DFT results

[DFT-r2SCAN] CsSiI3 [R3m, rhombohedral]: net magnetic moment μ = 0.0 μB per atom
[DFT-r2SCAN] intermetallic Li2Au3Tl2 [P6/mmm, hexagonal]: net magnetic moment μ = 0.0 μB per atom
[DFT-r2SCAN] intermetallic ThPa2U [I4/mmm, tetragonal]: net magnetic moment μ = 0.0 μB per atom
[DFT-HSE06] magnesium oxalate [P21/c, monoclinic]: net magnetic moment μ = 0.0 μB per atom
[DFT-r2SCAN] barium strontium zinc silicide (BaSr2Zn3Si3) [P-6m2, hexagonal]: net magnetic moment μ = 0.0 μB per atom
[DFT-PBE] Na3SbS4 [Cmc21]: net magnetic moment μ = 0.0 μB per atom
[DFT-r2SCAN] Ni3SiH [Pm-3m, cubic]: net magnetic moment μ = 0.0 μB per atom
[r2SCAN+rVV10] Ba2TeO3 [Imm2, orthorhombic]: net magnetic moment μ = 0.0 μB per atom
[DFT-PBE] calcium titanium oxide (CaTi2O4) [Cmcm, orthorhombic]: net magnetic moment μ = 0.0 μB per atom
[r2SCAN+U] vanadium(II) chloride [Pmma, orthorhombic]: net magnetic moment μ = 0.0 μB per atom
[DFT-r2SCAN] intermetallic NiPtAl3 [P-3m1, trigonal]: net magnetic moment μ = 0.0 μB per atom
[r2SCAN+rVV10] Ag2CdI4 [I-4]: net magnetic moment μ = 0.0 μB per atom